First-principles data

| crystal | symmetry | functional | result | lab value |
|---|---|---|---|---|
| Hf2Sn2TeS3Se4 | P1 | PET-OMat-S (machine-learned potential) | Hill shear modulus 5.51 GPa; Hill-averaged Young's modulus 13.60 GPa; highest phonon frequency at q = 0 for the cell used in the calculation 350.3 1/cm; excess enthalpy over a mechanical mixture of C2 HfSnS2Se2 and C2 HfSnTe2Se2 3.886 meV per atom; VRH Poisson's ratio 0.234; longitudinal wave velocity of the polycrystalline aggregate 1.866 km/s | - |
| TlCsClI | No. 99 | DFT-PBE | Hill shear modulus 3.78 GPa; Hill-averaged Young's modulus 10.03 GPa; C11 19.22 GPa; C12 11.80 GPa; C13 3.59 GPa | - |
| Pt | - | DFT (LDA) | Hill shear modulus 68.01 GPa; Hill-averaged Young's modulus 190.2 GPa; C11 372.3 GPa; C12 281.3 GPa; C44 89.11 GPa; VRH Poisson's ratio 0.398 | shear modulus = 61.2 GPa (fcc), Young's modulus = 172 GPa (fcc), C11 = 347 GPa (fcc), C12 = 251 GPa (cubic, single crystal, 298 K), C44 = 77 GPa (fcc), Poisson's ratio = 0.39 |
| WHfC | No. 156 | PET-OMat-S (machine-learned potential) | Hill shear modulus 106.3 GPa; Hill-averaged Young's modulus 274.6 GPa; C11 399.2 GPa; C12 117.8 GPa; C13 136.0 GPa; C33 396.7 GPa | - |
| ordered Mo0.75W0.25O3 | No. 1 | PET-OMat-S (machine-learned potential) | Hill shear modulus 32.42 GPa; Hill-averaged Young's modulus 77.52 GPa; highest phonon frequency at q = 0 for the cell used in the calculation 966.0 1/cm; VRH Poisson's ratio 0.195; longitudinal wave velocity of the polycrystalline aggregate 4.173 km/s; isotropic aggregate VS 2.567 km/s | - |
| ordered CuIn0.25Ga0.75O2 | No. 164 | SevenNet-0+D3(BJ) (machine-learned potential) | Hill shear modulus 35.54 GPa; Hill-averaged Young's modulus 98.41 GPa; C11 175.3 GPa; C12 84.35 GPa; C13 108.7 GPa; C33 446.7 GPa | - |
| ordered AgInTe0.5Se1.5 | No. 42 | MACE-MPA-0 (machine-learned potential) | Hill shear modulus 11.40 GPa; Hill-averaged Young's modulus 31.16 GPa; highest phonon frequency at q = 0 for the cell used in the calculation 180.1 1/cm; excess enthalpy over a mechanical mixture of P-4m2 AgInTe2 and P-4m2 AgInSe2 1.638 meV per atom; VRH Poisson's ratio 0.367; longitudinal wave velocity of the polycrystalline aggregate 3.138 km/s | - |
| Ti4CN3 | No. 47 | PET-MAD-S 1.6 (machine-learned potential) | Hill shear modulus 163.8 GPa; Hill-averaged Young's modulus 404.0 GPa | - |
| In8AsPSb6 | Imm2 | SevenNet-l3i5 (machine-learned potential) | Hill shear modulus 14.82 GPa; Hill-averaged Young's modulus 39.68 GPa; highest phonon frequency at q = 0 for the cell used in the calculation 269.3 1/cm; excess enthalpy over a mechanical mixture of Amm2 In4AsSb3 and Amm2 In4PSb3 -1.300 meV per atom; VRH Poisson's ratio 0.339; HV (empirical estimate) 2.238 GPa | - |
| ZnSnTe2 | No. 160 | MACE-MPA-0+D3(BJ) (machine-learned potential) | Hill shear modulus 13.03 GPa; Hill-averaged Young's modulus 33.85 GPa; C11 55.61 GPa; C12 26.19 GPa; C13 12.51 GPa; C33 44.56 GPa | - |
| Cu2Co3 | No. 12 | MEAM (force field) | Hill shear modulus 65.62 GPa; Hill-averaged Young's modulus 173.3 GPa; VRH Poisson's ratio 0.320; longitudinal wave velocity of the polycrystalline aggregate 5.334 km/s; isotropic aggregate VS 2.742 km/s; elastic-constant Debye temperature TD 404.3 K | - |
| Al2Ga2Sc3Hf | No. 12 | MACE-MPA-0 (machine-learned potential) | Hill shear modulus 53.28 GPa; Hill-averaged Young's modulus 131.8 GPa; highest phonon frequency at q = 0 for the cell used in the calculation 295.7 1/cm; VRH Poisson's ratio 0.236; longitudinal wave velocity of the polycrystalline aggregate 5.258 km/s; isotropic aggregate VS 3.090 km/s | - |
| ordered Sc0.8Al0.2N | No. 12 | DFT-PBE | Hill shear modulus 149.1 GPa; Hill-averaged Young's modulus 360.3 GPa; VRH Poisson's ratio 0.208; longitudinal wave velocity of the polycrystalline aggregate 9.809 km/s; isotropic aggregate VS 5.953 km/s | - |
| Sb4Te5Se | Pm | PET-OMAD-S+D3(BJ) (machine-learned potential) | Hill shear modulus 21.07 GPa; Hill-averaged Young's modulus 55.09 GPa; VRH Poisson's ratio 0.307 | - |
| In2SiGeO7 | No. 8 | MACE-MPA-0 (machine-learned potential) | Hill shear modulus 51.87 GPa; Hill-averaged Young's modulus 137.3 GPa; highest phonon frequency at q = 0 for the cell used in the calculation 1009 1/cm; excess enthalpy over a mechanical mixture of C2/m In2Si2O7 and C2/m In2Ge2O7 4.513 meV per atom; VRH Poisson's ratio 0.323; longitudinal wave velocity of the polycrystalline aggregate 6.202 km/s | - |
| SnCdGe2O7 | No. 5 | MACE-MPA-0 (machine-learned potential) | Hill shear modulus 41.91 GPa; Hill-averaged Young's modulus 112.9 GPa | - |